When Ir8Cu [I4/mmm] is calculated with GGA-PBEsol, the average DOS within approximately ±0.2 eV of the Fermi level is 1.103 states/eV per atom, the arithmetic mean of the Voigt and Reuss shear moduli is 184.9 GPa, the VRH Young's modulus is 471.9 GPa, the elastic stiffness c11 is 612.0 GPa, the elastic stiffness c12 is 196.6 GPa and the elastic stiffness c13 is 244.2 GPa. When Cr₂Mn₃Al [P4/mmm] (under 5 GPa) is calculated with rMS-RPBEl, the average DOS within approximately ±0.2 eV of the Fermi level is 0.476 states/eV per atom. When ZnGeTe₂ [P4/mmm] is calculated with GGA-PBEsol, the average DOS within approximately ±0.2 eV of the Fermi level is 0.318 states/eV per atom and the avg. Fermi velocity vF is 5.210 10⁵ m/s. We ran rMS-RPBEl on CaIr₂In₂ [I4/mmm] (initial space group I4/mmm) and found that its average DOS within approximately ±0.2 eV of the Fermi level is 0.444 states/eV per atom and its relative energy E_rel (reference: Fmmm structure) is 1.62 meV atom⁻¹. We ran PBEsol+SOC on LaCrC₂ [Amm2] (under 2 GPa) (remark: doubtful: the average over energy may be far from the value at the Fermi level itself, and can even change the other way) and found that its average DOS within approximately ±0.2 eV of the Fermi level is 0.386 states/eV per atom. We ran rVV10 on W₂SnSe₄Te₂ [P3m1] and found that its average DOS within approximately ±0.2 eV of the Fermi level is 0.319 states/eV per atom. We ran r²SCAN on IrNi8 [I4/mmm] and found that its average DOS within approximately ±0.2 eV of the Fermi level is 1.106 states/eV per atom, its spin polarisation of the electronic states near the Fermi level is -70.01 %, its arithmetic mean of the Voigt and Reuss shear moduli is 110.0 GPa, its VRH Young's modulus is 284.6 GPa, its elastic stiffness c11 is 408.9 GPa and its elastic stiffness c12 is 101.9 GPa. When Zr2IrRu3 [R-3m] (on the lattice of Zr2IrCo3) is calculated with r²SCAN, the average DOS within approximately ±0.2 eV of the Fermi level is 0.909 states/eV per atom. When La₂TiZnSb₂O₂ [P-4m2] is calculated with PBEsol+U, the average DOS within approximately ±0.2 eV of the Fermi level is 0.564 states/eV per atom. When CaBi₂NbO₆ [R3] is calculated with LDA, the average DOS within approximately ±0.2 eV of the Fermi level is 0.216 states/eV per atom. When Sc2Pb3Ge [Pm] is calculated with HISS, the average DOS within approximately ±0.2 eV of the Fermi level is 0.415 states/eV per atom. When Ge₃SSe₃Te₂ [P3m1] is calculated with HSE06+D3(BJ), the average DOS within approximately ±0.2 eV of the Fermi level is 0.340 states/eV per atom. We ran r²SCAN on Pd₅ZnBi [P4/mmm] (biaxially strained by +1% in the (001) plane) (remark: doubtful) and found that its average DOS within approximately ±0.2 eV of the Fermi level is 0.549 states/eV per atom. When LaPt₃Ge [P4mm] is calculated with OFR2, the average DOS within approximately ±0.2 eV of the Fermi level is 0.567 states/eV per atom. We ran HSE on NiAs-type TiSe [P63/mmc] and found that its average DOS within approximately ±0.2 eV of the Fermi level is 0.355 states/eV per atom and its avg. Fermi velocity vF is 2.999 10⁵ m/s. We ran rMS-RPBEl on ZrWCoSi₂ [I-4m2] (biaxially strained by +1.5% in the (001) plane) and found that its average DOS within approximately ±0.2 eV of the Fermi level is 0.719 states/eV per atom, its spin polarisation of the electronic states near the Fermi level is -19.97 % and its maximum site-projected spin moment is 1.252 μ_B. We ran LDA on Cr3Si-type V₃Pt (-2% [111] uniaxial strain) and found that its average DOS within approximately ±0.2 eV of the Fermi level is 1.446 states/eV per atom. When Ti₃Te₄ [R-3m] is calculated with HSE, the average DOS within approximately ±0.2 eV of the Fermi level is 0.562 states/eV per atom. We ran r²SCAN on Hf₂TiSi₂ [C2/m] and found that its average DOS within approximately ±0.2 eV of the Fermi level is 0.556 states/eV per atom, its arithmetic mean of the Voigt and Reuss shear moduli is 82.53 GPa, its VRH Young's modulus is 208.5 GPa, its polycrystalline Poisson's ratio ν (Hill average) is 0.263, its isotropic aggregate VP is 5.397 km/s and its transverse elastic wave velocity in the polycrystal is 3.059 km/s. When V₅MnFe₄ [P4/mmm] is calculated with r²SCAN (remark: doubtful), the average DOS within approximately ±0.2 eV of the Fermi level is 0.673 states/eV per atom, the spin polarisation of the electronic states near the Fermi level is 31.03 % and the maximum site-projected spin moment is 2.473 μ_B. We ran r²SCAN on Ba6MgCu [I4/mmm] and found that its average DOS within approximately ±0.2 eV of the Fermi level is 1.185 states/eV per atom, its arithmetic mean of the Voigt and Reuss shear moduli is 7.32 GPa, its VRH Young's modulus is 18.09 GPa, its elastic stiffness c11 is 19.83 GPa, its elastic stiffness c12 is 9.16 GPa and its elastic stiffness c13 is 6.24 GPa. When HfZr₄Zn₅ [P4/mmm] (+0.8% [100] uniaxial strain) is calculated with r²SCAN, the average DOS within approximately ±0.2 eV of the Fermi level is 0.252 states/eV per atom, the strain energy is 0.237 meV atom⁻¹ and the uniaxial stress (+ tensile, − compressive) is 0.562 GPa. When Ag₂CeN₂ [P-3m1] (biaxially strained by +2.4% in the (0001) plane) is calculated with GGA-PBEsol, the average DOS within approximately ±0.2 eV of the Fermi level is 0.100 states/eV per atom, the strain energy is 8.694 meV atom⁻¹ and the mean biaxial stress (tension positive) is 4.159 GPa. We ran r²SCAN on Sc₄BiS₃ [I4/mmm] (+1% [110] uniaxial strain) and found that its average DOS within approximately ±0.2 eV of the Fermi level is 0.476 states/eV per atom, its strain energy is 0.599 meV atom⁻¹ and its uniaxial stress (+ tensile, − compressive) is 1.011 GPa.